Calculated properties

F⁻-mediated splitting of Ti(OH)3-OTi(OH)3 (TiO2 model cluster) at its Ti–O bond under aqueous conditions, pathway with the entering group first bound to the metal, at 1 M etchant with 2 more explicit waters / ωB97M-V/C-PCM//B3LYP-D4 (remark: this method missed its lab check; includes the metal's uptake of water; the metal may hold too few waters; forms with a further bridge, which can be much lower, were left out) / G(reactant complex) − G(separated reactants) at 25 °C: -19.6 kJ mol⁻¹ / free energy of the Ti–F bond-forming transition state TS1 relative to the isolated reactants at 25 °C: -8.9 kJ mol⁻¹ / relative free energy of the pre-cleavage intermediate carrying a new non-aqua ligand on the metal (25 °C, sum of isolated reactants set to zero): -40.3 kJ mol⁻¹ / Gibbs free energy of TS2 (Ti–O bond cleavage) relative to the separated reactants at 25 °C: -5.9 kJ mol⁻¹ / ΔGPC relative to isolated reactants (T = 25 °C): -4.0 kJ mol⁻¹
β-Si3N4 (space group P63/m), Ag on Si's site, charge -2, spin 1/2, about Cs symmetry, nucleus: Si with 4 N at 1.66 to 1.75 Å, 3.13 Å from the atom with the most spin / r²SCAN on HSE06 geometries (remark: the isotropic part lacks core polarization) / Fermi-contact hyperfine coupling a for silicon-29: 13.8 MHz / b(²⁹Si) (A∥ = a + 2b): -1.33 MHz
one Sb atom on free-standing pristine monolayer InSe / rev-vdW-DF2 on r²SCAN+rVV10 geometries (remark: the same calculation in r2SCAN+rVV10 missed its lab check) / binding strength at the deepest site, measured from the isolated atom (positive if bound): 0.52 eV
WBr5/Zn(C2H5)2 thermal ALD process for W on W(110), doses: 10 Pa for 2 s then 100 Pa for 10 s, with 5 s purges / a mean-field microkinetic model on RPBE//rev-vdW-DF2 (worse than guessing on published processes) (remark: this model missed its lab check; self-limited growth, with solid WC favoured) / net W atom uptake per ALD cycle at 100 °C: 1.6 atoms/nm²
InAs (F-43m) with Y on 1.56% of the In sites (2.8×10²⁰ cm⁻³), periodic array of neutral dopants, at the undoped r2SCAN+rVV10 lattice, no spin-orbit coupling / LAK on r²SCAN geometries (remark: the same calculation in HSE06 missed its lab check) / calculated change in the gap between the host-like VBM and CBM on doping: 0.068 eV
vacancy-compensated Tb-doped Hf0.5Zr0.5O2 (monoclinic, P21/c) with 6.25% Tb on cation sites and 1.56% vacancies on O sites, relaxed lattice parameters and positions (zero stress), one Hf15Zr15Tb2O63 SQS, no configurational averaging / r²SCAN+rVV10 (remark: not checked against measurements) / bulk modulus K (VRH): 190 GPa / VRH shear modulus: 91 GPa
an extra Sb atom in amorphous Hf41Si11N48, relaxed from the largest voids, mean over sites / PBEsol on r²SCAN geometries (remark: the same calculation in r2SCAN missed its lab check; a learned potential made the glass; single hops understate the barrier to diffusion) / lowest barrier for a single hop: 2.12 eV / E_sol(TS) of the lowest-barrier hop, ref. bulk Sb: 2.95 eV
(0001) face of hexagonal-phase La2O3 after hydroxylation, with OH at an areal density of 10.0 nm⁻², surface O atom (bonded to 2 La, and to W of the adsorbate; 0.2 Å above the adsorbate-free surface's top heavy atom) beside the adsorbed product of the step O-H* + WF6 → O-WF5* + HF, adsorbed at a surface density of 0.83 × 10¹⁴ per cm² / r²SCAN ΔSCF on r²SCAN+rVV10 geometries (remark: its lab check passed, but had no case like this; one of several forms of this termination; the surface is metastable, as it has a lower form; the product may have lower forms; a little less sure, as it converged slowly) / EB(O 1s) (adsorbate-free surface E_vac = 0, calibrated to one experimental line): 533.91 eV
reaction Rh(CH2CHCH2)3* + O* → Rh(CH2CHCH2)2* + CH2CH(CH2)O* on the Rh(100) surface / rev-vdW-DF2 (remark: the barrier may be far too high, as the path may not begin at the reactant's lowest pose; the path may not begin at the reactant's pose; DFT didn't follow the whole path) / r(Rh···C) of the scissile bond in the transition structure: 2.10 Å / r(C···O) of the newly forming bond in the transition structure: 3.39 Å / imaginary frequency of the transition state (magnitude, rigid slab): 55 cm^-1 / total net Bader charge of the adsorbed species in the TS geometry: -1.13 e / E_ZPE(TS) − E_ZPE(IS): -0.03 eV
adsorbate-free Pd(111), surface Pd atom (bonded to H and 9 Pd; level with the adsorbate-free surface's top heavy atom; one of 3 alike) beside adsorbed atomic H, adsorbed at a surface density of 0.95 × 10¹⁴ per cm² / r²SCAN on r²SCAN+rVV10 geometries / Pd Bader charge (ground state): 0.01 e / final-state partial charge on Pd from Bader analysis, including the charge of the core hole: 0.20 e
P42/nmc-phase Hf0.5Zr0.5O2 (tetragonal), in-plane lattice fixed to the polar phase's (011) plane at 0% biaxial strain, most stable orientation of this phase, one Hf16Zr16O64 special quasirandom structure / HSE06 on r²SCAN+rVV10 geometries (remark: not checked against measurements) / highest occupied level relative to that of the polar Pca2_1 film, aligned at the anions: -0.17 eV / conduction-band-minimum shift from the polar Pca21 film's value, anion-aligned: 0.09 eV
R-stacked bilayer H-WTe2 along the AbA BcB → AbA CaC sliding path, stacking notation starts at the bottom, capitals mark anions / HSE06-D3(BJ) on r²SCAN+rVV10 geometries (remark: not checked against measurements) / change in the vacuum-to-vacuum electric potential difference, top minus bottom: 97.4 mV / 2D switchable OOP polarization (half the absolute change in dipole moment per area): 0.431 pC/m
clean InP(110) slab, surface In atom (bonded to 3 P, and to C of the adsorbate; level with the adsorbate-free surface's top heavy atom) beside the adsorbed product of the step InMe3 → InMe2* + Me*, adsorbed at a surface density of 0.68 × 10¹⁴ per cm² / HSE06 ΔSCF on r²SCAN+rVV10 geometries (remark: its lab check passed, but had no case like this; the product may have lower forms) / binding energy offset of the indium 3d5/2 photoemission peak from the substrate's own peak: -0.39 eV
AlH(CH3)2 adsorbed on the Al/Sc-terminated (111) surface of Al3Sc at an acetylacetonate precoverage of 2.5 nm⁻², 2.03 nm² cell, acac: acetylacetonate / rev-vdW-DF2 / shortest Al(adsorbate)–Al(surface) bond length: 2.84 Å / shortest Al–Sc bond length between adsorbate and surface: 2.95 Å / shortest H–Sc bond length between adsorbate and surface: 2.00 Å / maximum Al-C bond length within the adsorbate: 2.01 Å / length of the Al–H bond in the adsorbed state: 1.69 Å
polar orthorhombic (Pca21) ZrO2 with La on 6.25% of the cation sites and Nb on 6.25% of the cation sites, (001) film, in-plane biaxial strain -2%, a single quasi-random Zr28La2Nb2O64 configuration, best (lowest) unconstrained path found for reversing P in 32 f.u. / r²SCAN+rVV10 / V/N_cation at the transition state: 33.68 Å^3 / calculated VBM–CBM gap (at the transition state): 3.58 eV
a-InZnO (In:Zn = 1:5), O atom (bonded to 4 Zn; 2.55 Å from the defect) at an O vacancy (charge +2; the missing O was bonded to 1 In and 3 Zn; nearest metals Zn at 2.4 Å, Zn at 2.5 Å, Zn at 2.7 Å, Zn at 3.1 Å and In at 3.1 Å) / LAK on r²SCAN geometries (remark: such values missed their lab check; a learned potential made the glass; includes a lasting rearrangement of the glass) / ¹⁷O NMR quadrupolar coupling parameter C_Q: -2.08 MHz
bare AlN(10-10), ordered monolayer of the phosphonic acid C11H25O4P (R-PO(OH)2 → RPO3H* + H*, R = 11-hydroxyundecyl, H* on a surface anion), 4.32 molecules per nm², 2 per cell / r²SCAN+rVV10 on rev-vdW-DF2 geometries (remark: this kind of calculation missed its lab check; such changes were mostly too negative; protons moved, so the layer isn't quite the equation's product; the molecules pull a cation off the surface, and may etch it) / WF shift vs. uncoated substrate (flat-band vacuum-level step): 0.06 eV
interstitial oxygen just below the ruthenium (10-10) surface, 10 O adatoms per cell (14.4 nm⁻²), the most weakly bound one moved to its preferred subsurface site no deeper than 2.15 Å while the rest remain adsorbed / rev-vdW-DF2 / O height above the topmost atoms of the clean surface: -0.50 Å / r(O–nearest Ru): 1.93 Å / O–O separation to the closest oxygen atom: 2.35 Å / distance from O to its nearest O neighbor in the adlayer: 2.35 Å / net Bader charge of O: -0.95 e
formation of 2 H* from surface-bound H2 on the (111) facet of Ir with CO already adsorbed at an areal density of 7.8 nm⁻², in-plane cell area 1.03 nm² / optB88-vdW//rev-vdW-DF2 (remark: the same calculation in rev-vdW-DF2 missed its lab check on clean surfaces' barriers; DFT didn't follow the whole path; the clean surface's value is doubtful) / ΔETS relative to the clean surface (gas-phase reference for both): 0.12 eV
the gas-phase reaction MoH2Cp2 + Si(CH3)(OSiH3)3 → MoH2(CH3)Cp + Si(OSiH3)3(cyclo[CHCHCHCHCH]), second reactant: a molecular model of a methyl; surface modeled: a low-k organosilicate / PBE0-D3(BJ)//ωB97X-D3(BJ) (remark: not checked against measurements) / H(TS) − ΣH(isolated starting reactants) at 298 K for step 1 of 2 on the singlet path: 314.9 kJ mol⁻¹
hafnon (HfSiO4), Al at the Si position paired with Ti at the Hf position (AlSi–TiHf), charge +1, spin 1, about C1 symmetry, nucleus: Si with 4 O at 1.60 to 1.65 Å, 3.47 Å from the atom with the most spin / r²SCAN on HSE06 geometries (remark: the isotropic part lacks core polarization) / Fermi-contact hyperfine coupling a for silicon-29: 8.34 MHz / b(²⁹Si) (A∥ = a + 2b): 0.25 MHz
Ti2CN (space group I41/amd), Os_i migration, atomically ordered alloy / DFT-r2SCAN / Bader charge of Os in the lowest-energy configuration: 0.16 e / Os magnetic moment in the lowest-energy configuration: 0 μ_B / ΔV_rel (ground state): 26.3 Å^3 / minimum Os-N distance in the ground state: 1.92 Å / minimum Os-C distance in the ground state: 1.92 Å / minimum Os-Ti distance in the ground state: 2.10 Å
surface step Al(C2H5)2* → Al(C2H5)* + C2H5* on aluminum/copper-terminated η2-CuAl(001), cell axes b < c < a / harmonic transition-state theory on rev-vdW-DF2 (remark: this method missed its lab check on barriers) / decadic logarithm of the forward rate coefficient in s⁻¹ at 200 °C: 9.6 / decadic logarithm of the forward rate coefficient in s⁻¹ at 300 °C: 10.2 / decadic logarithm of the forward rate coefficient in s⁻¹ at 400 °C: 10.6 / log10 of the reverse rate constant in s⁻¹ at 300 °C, per site at unit coverages: 7.2
amorphous Ga2O3, Ga atom (bonded to 4 O; 3.86 Å from the defect) at interstitial H (charge -1; as H on metal; nearest metals Ga at 1.5 Å, Ga at 2.6 Å, Ga at 3.4 Å, Ga at 3.4 Å and Ga at 3.5 Å) / LAK on r²SCAN geometries (remark: such values missed their lab check; a learned potential made the glass; usually not the lowest form at this charge) / nuclear quadrupole coupling constant C_Q of ⁷¹Ga: 25.9 MHz